cubic Hg₄SeTe₃ (P-43m, no. 215), -3.6% [111] uniaxial strain
functional: PBE+D3
cell volume per atom: 32.9 Å³/atom

orthorhombic RuCo₃NiSi₁₀ (Imm2, no. 44), +3% biaxial (001) strain at constant perpendicular cell length
functional: r2SCAN
average nearest-neighbour interatomic distance: 2.348 Å
minimum first-shell coordination distance d_min of Co: 2.330 Å
longest Co–X distance (X = first-shell neighbor): 2.367 Å

tetragonal zirconia (P4₂/nmc, no. 137)
functional: MACE-MPA-0 (machine-learned potential)
energy relative to the Pca21 phase: 18.70 meV atom⁻¹

rhombohedral iron(III) fluoride, strained +2.25% in shear between [11-20] and [1-100]
functional: PBEsol
average nearest-neighbour interatomic distance: 1.933 Å
minimum first-shell coordination distance d_min of F: 1.928 Å
longest F–X distance (X = first-shell neighbor): 1.942 Å

monoclinic Zr₂Ti₃N₅ (C2/m, no. 12)
functional: PBEsol
density of states within about 0.2 eV of the Fermi energy: 0.399 states/eV per atom

Ba2YTaO6 (Fm-3m)
functional: r2SCAN
cell volume per atom: 15.2 Å³/atom

monoclinic CdMgW₂O₈ (P2, no. 3)
functional: PET-OMat-S (machine-learned potential)
cell volume per atom: 12.4 Å³/atom

cubic perovskite potassium nickel trifluoride (Pm-3m, no. 221), uniaxial ε_[110] = +2.4%, ε⊥ = 0
functional: PBEsol+U
highest spin moment of any atom: 1.806 μ_B
measured: unstrained KNiF3 (perovskite, Pm-3m): ordered moment 1.9 μB (for Ni, neutron diffraction)

HfTi3O8 (Immm)
functional: GLLB-SC
calculated band gap: 4.00 eV

monoclinic Al₃BN₄ (Pm, no. 6)
functional: optB86b-vdW
calculated band gap: 4.38 eV

hexagonal Ge₂Bi₂Te₅ (P-3m1, no. 164)
functional: rev-vdW-DF2
calculated band gap: 0.54 eV

CrPCl, 2D form, +3% in-plane uniaxial strain perpendicular to the shortest lattice vector, other dimensions fixed
functional: HSEsol
remark: doubtful
electron affinity (EA): 5.30 eV

monoclinic LaLuF₆ (P2/m, no. 10)
functional: HSE06@PBE
remark: doubtful: the result may have an error that comes from the set-up or the analysis
calculated direct band gap: 11.10 eV

orthorhombic MnFe₂Co₂Ni₇ (Amm2, no. 38), (001) biaxial strain, ε = -3.6%
functional: PBE
density of states within about 0.4 eV of the Fermi energy: 0.814 states/eV per atom
spin polarization ratio near the Fermi energy: -27.32 %
highest spin moment of any atom: 3.205 μ_B

WMoTeSe3 (P1), -1% uniaxial strain along [001]
functional: r²SCAN+rVV10
directional harmonic mean hole mass ⟨1/mh*⟩⁻¹: 1.050 m_0
strain energy Es: 1.093 meV atom⁻¹
uniaxial normal stress (compression negative): -1.635 GPa

TiSTe, 2D form, biaxial strain ε∥ = +1%
functional: PBE
remark: doubtful
electron work function: 5.00 eV